DFT results

- MgPtS3 [R-3, No. 148]: G₀W₀@r2SCAN G0W0 Fermi surface complexity factor for electrons 5.1, G0W0 electron effective mass along the lightest direction 0.91 m_0, largest principal electron effective mass (G₀W₀) 1.35 m_0, assured Fermi surface complexity factor for electrons from G0W0 5.1, assured electron density-of-states effective mass (G0W0) 3.45 m_0
- ZnPdO3 [R-3]: G₀W₀@r2SCAN G0W0 Fermi surface complexity factor for electrons 6, G0W0 electron effective mass along the lightest direction 1.10 m_0, largest principal electron effective mass (G₀W₀) 1.87 m_0, assured Fermi surface complexity factor for electrons from G0W0 6, assured electron density-of-states effective mass (G0W0) 5.00 m_0
- KNbSe2 [Cm, No. 8]: G₀W₀@r2SCAN G0W0 Fermi surface complexity factor for electrons 2.7, G0W0 electron effective mass along the lightest direction 1.43 m_0, largest principal electron effective mass (G₀W₀) 7.28 m_0, assured Fermi surface complexity factor for electrons from G0W0 2.5, assured electron density-of-states effective mass (G0W0) 4.44 m_0